Computed values

With r²SCAN, we obtain for the (10-10) surface of yttrium (Y) in #194 (slab thickness 16.0 Å, relaxed 1×1 surface cell, interlayer spacing at the cut 2.13 Å, Y at a depth of 1.09 Å from the outermost atom) (remark: a lower, probably false magnetic state was set aside) an out-of-plane displacement Δz from the bulk site (positive outward) of -0.13 angstrom, an in-plane displacement from the bulk position of 0.00 angstrom and a minimum Y-Y distance of 3.451 angstrom.
With r²SCAN, we obtain for the Mn-O pair (Mn on Mo's site and interstitial O) in Mo in Im-3m (108-site supercell, 3.90 Å apart, sharing 1 host neighbour, O beside 6 Mo) (remark: not checked against measurements; the functionals find different magnetic states; this functional magnetizes the host in some of these cells, perhaps spuriously) an E_bind (> 0 attractive, < 0 repulsive) of -0.012 eV.
Calculations on an O atom (bonded to 4 Ga; 2.84 Å from the defect) at an O vacancy holding one H (charge +1; as H on metal; the missing O was bonded to 1 In and 2 Ga; nearest metals Ga at 1.9 Å, Ga at 1.9 Å, In at 2.4 Å, In at 3.4 Å and Ga at 3.5 Å) in In-Ga-O in the amorphous phase (In:Ga at. ratio 1:1) with r²SCAN (remark: such values missed their lab check; a learned potential made the glass) yield a ¹⁷O QCC (C_Q) of 3.96 MHz and an electric field gradient asymmetry parameter of 0.62.
Calculations on the Ga(CH3)(NH2)2···NH3 precursor complex on the gas-phase protolysis pathway to Ga(NH2)3 + CH4 (calculated as a singlet) with ωB97X-D3(BJ) yield a length of the Ga–C bond that is cleaved in the reaction of 1.98 angstrom, a MBO(Ga–C) for the bond broken during the reaction of 1.07, a length of the H–N bond that is cleaved in the reaction of 1.01 angstrom, a MBO(H–N) for the bond broken during the reaction of 0.97, a Ga–N distance (bond formed in the reaction) of 2.16 angstrom and a Ga-N Mayer bond order (bond formed by the reaction) of 0.40.
With rev-vdW-DF2, we obtain for the dissociation of adsorbed CH3C(O)2CHC(O)O into adsorbed CH3C(O)2CHCO and O on Rh(100) (remark: not checked against measurements) a reaction energy at infinite separation of the adsorbed species of -0.16 eV.
With ωB97M-V/SMD//B3LYP-D4, we obtain for TS2 of Si-O bond cleavage in the SiO2 model cluster Si(OSiH3)2F-OSiH3 under aqueous acid hydrolysis with H3O⁺ (3 further explicit waters, etchant at 1 mol/L, associative path; at this point: 2 H transfers) a WBI(Si–O_leaving) of 0.72, a partial charge on the central Si from IAO population analysis of 1.93 e and an IAO atomic charge on the departing O atom of -1.01 e.
Calculations on an ordered alloy with aluminum at a site fraction x = 1/16 on the germanium sublattice of germanium (Ge) in #227 (charge-neutral Ge15Al cell with F-43m symmetry, sheared on the (111) plane in the [11-2] direction, remaining stresses relaxed to zero) with RPBE yield a τ_true(γ = 21%) of 4.58 GPa, a τ_true(γ = 24.5%) of 4.84 GPa, a τ_true(γ = 28%) of 4.85 GPa and a τ_true(γ = 31.5%) of 4.73 GPa.
With LAK on r²SCAN geometries, we obtain for an O atom (bonded to 2 In and 2 Zn; 2.90 Å from the defect) at interstitial H (charge +1; as a hydroxyl; nearest metals Zn at 2.4 Å, Zn at 2.4 Å, Zn at 2.5 Å, Zn at 2.6 Å and In at 2.6 Å) in In-Zn-O in the amorphous phase (In:Zn at. ratio 1:2) (remark: such values missed their lab check; a learned potential made the glass) a ¹⁷O QCC (C_Q) of -2.17 MHz.